1. Mg₄Pd₉AuP₄ (space group No. 65), middle pair: DFT-PBEsol mean density of states in a window of roughly ±0.4 eV centred on E_F 0.260 states/eV per atom
2. Ba₂ZnAl₇ (space group No. 115), point defect Y_Ba, 1 in 8: DFT-r2SCAN mean density of states in a window of roughly ±0.4 eV centred on E_F 0.258 states/eV per atom
3. CoCu₃Al₅ (space group No. 5), point defect Pb_Al (next to 4 Cu), 1 in 20: DFT-r2SCAN mean density of states in a window of roughly ±0.4 eV centred on E_F 0.375 states/eV per atom, electron spin polarization in an energy window around E_F -18.23 %, largest single-site spin moment (m_max) 1.766 μ_B
4. PuPt₂Si₂ (space group No. 129): SCAN+rVV10 (remark: not the ground state) mean density of states in a window of roughly ±0.4 eV centred on E_F 1.773 states/eV per atom, electron spin polarization in an energy window around E_F 74.95 %, largest single-site spin moment (m_max) 5.247 μ_B
5. Sr₂Mg₃GaSn₄ (space group No. 115), neutral point defect V_Sn (site 3 of 3), 30-atom cell: DFT-HSE06 mean density of states in a window of roughly ±0.4 eV centred on E_F 0.313 states/eV per atom
6. LaNi₂O₄ (space group No. 88), neutral point defect V_O, 28-atom cell: DFT-PBEsol mean density of states in a window of roughly ±0.4 eV centred on E_F 0.614 states/eV per atom, electron spin polarization in an energy window around E_F -25.77 %, net magnetic moment of the simulation cell (spin only) 1.992 μ_B, largest single-site spin moment (m_max) 0.280 μ_B
7. PtV₂Se₆ (space group No. 12): r2SCAN+D3(BJ) mean density of states in a window of roughly ±0.4 eV centred on E_F 0.405 states/eV per atom, electron spin polarization in an energy window around E_F 56.26 %, largest single-site spin moment (m_max) 1.356 μ_B
8. 4Hb-tantalum(IV) selenide, point defect Pd_Ta (site 2 of 2), 1 in 12: r2SCAN+D3(BJ) mean density of states in a window of roughly ±0.4 eV centred on E_F 0.571 states/eV per atom